First-principles data

r2SCAN+rVV10 gives Ru₄Ni in Immm, #71 a mean density of states in a window of roughly ±0.2 eV centred on EF of 0.907 states/eV per atom. r2SCAN+SOC gives MgGa(112̄0) in P6̄m2, #187 (6.3 Å thick layer) (remark: doubtful) a mean density of states in a window of roughly ±0.2 eV centred on EF of 0.409 states/eV per atom. WC predicts that a thin (110)-oriented layer of Ta₂W (~9 Å thick ({611} of the parent cubic lattice), outermost W replaced by Mn) has a mean density of states in a window of roughly ±0.2 eV centred on EF of 1.036 states/eV per atom, a spin polarisation of the electronic states near the Fermi level of -1.24 % and a max. atomic spin moment ms of 2.741 μB. HISS gives a thin (101̄0)-oriented layer of Ni₆Zn₂Ge (thickness t ≈ 12 Å (ordered-cell indices), Pt substitution at the outermost Ni sites) a mean density of states in a window of roughly ±0.2 eV centred on EF of 0.412 states/eV per atom. DFT (PBEsol) gives IrSn₄(100) in P4/nbm, #125 (9.5 Å thick layer) (remark: doubtful) a mean density of states in a window of roughly ±0.2 eV centred on EF of 0.676 states/eV per atom. DFT (PBEsol) predicts that Ti₅MnRh₄(101) in P4/mmm, #123 (5.8 Å thick layer) has a mean density of states in a window of roughly ±0.2 eV centred on EF of 1.156 states/eV per atom. DFT (PBEsol) gives SrCaAu₂Zn₂(112̄0) in P3̄m1, #164 (6.8 Å thick layer) (remark: doubtful) a mean density of states in a window of roughly ±0.2 eV centred on EF of 0.661 states/eV per atom. DFT (PBEsol) gives Y₆GaAs₂(101̄0) in P6̄2m, #189 (6.8 Å thick layer) a mean density of states in a window of roughly ±0.2 eV centred on EF of 1.414 states/eV per atom. HSE06 hybrid DFT gives TiAu₂(101) in I4/mmm, #139 (15.8 Å thick layer) a mean density of states in a window of roughly ±0.2 eV centred on EF of 0.256 states/eV per atom, a spin polarisation of the electronic states near the Fermi level of 11.27 % and a max. atomic spin moment ms of 1.172 μB. r2SCAN meta-GGA predicts that Zr₄TiZn(110) in P4/mmm, #123 (6.5 Å thick layer) has a mean density of states in a window of roughly ±0.2 eV centred on EF of 1.293 states/eV per atom. vdW-DF-cx predicts that the (010) surface of HfRuSi in Pnma (6.1 Å film) has a mean density of states in a window of roughly ±0.2 eV centred on EF of 0.632 states/eV per atom. vdW-DF-cx gives WPtNi(100) in I4mm, #107 (5.4 Å thick layer) a mean density of states in a window of roughly ±0.2 eV centred on EF of 1.136 states/eV per atom.